DFT results

When a two-dimensional crystal of NbSSe (space group #186) (number of layers: 1) is calculated with PBE+rVV10L, the D(EF) is 0.963 states/eV per atom.
When the (001) face of ReW₂ (space group #69) (6.6 Å thick film) is calculated with DFT (PBEsol), the D(EF) is 0.998 states/eV per atom.
When a thin film exposing the (001) face of Al₂Ti (~12 Å thick) is calculated with DFT (PBE), the D(EF) is 0.385 states/eV per atom.
We ran r2SCAN meta-GGA on the (110) face of La₃PTe₂ (space group #139) (6.3 Å thick film) and found that its D(EF) is 0.603 states/eV per atom.
When InGaAsSb (space group R3m) is calculated with PW91, the D(EF) is 0.098 states/eV per atom.
We ran r2SCAN meta-GGA on the (010) face of NiPtSi₂ (space group #26) (17.6 Å thick film) and found that its D(EF) is 0.460 states/eV per atom.
We ran r2SCAN meta-GGA on the (010) face of SnPb₂Hg (space group #8) (6.8 Å thick film) (remark: doubtful) and found that its D(EF) is 0.357 states/eV per atom.
We ran DFT (PBEsol) on the (001) surface of rock-salt NbC (space group Fm-3m) (13.5 Å film) and found that its D(EF) is 0.343 states/eV per atom.
We ran DFT (PBEsol) on the (010) surface of VCoCu (space group Imm2) (10.5 Å film) and found that its D(EF) is 1.130 states/eV per atom.
We ran DFT (PBEsol) on the (111) face of indium (space group #229) (6.6 Å thick film) (remark: doubtful) and found that its D(EF) is 0.532 states/eV per atom.
When a two-dimensional crystal of GaTlTeS (space group #160) (4 layers thick) is calculated with r2SCAN+SOC, the D(EF) is 0.149 states/eV per atom.
When SnTiS₂Se₂ (space group #6) is calculated with DFT-LDA, the D(EF) is 0.218 states/eV per atom.
When the (001) face of cobalt monoboride (space group #62) (5.8 Å thick film) is calculated with r2SCAN meta-GGA, the D(EF) is 0.687 states/eV per atom.
We ran r2SCAN+D3(BJ) on AgInTe2 (space group R3m) and found that its D(EF) is 0.116 states/eV per atom.
We ran r2SCAN meta-GGA on the (112̄0) face of delta-tungsten mononitride (8.6 Å thick film) and found that its D(EF) is 0.399 states/eV per atom.
We ran MS2 on the (0001) surface of MnCo2 (space group P-3m1) (6.0 Å film) (remark: doubtful) and found that its D(EF) is 1.220 states/eV per atom.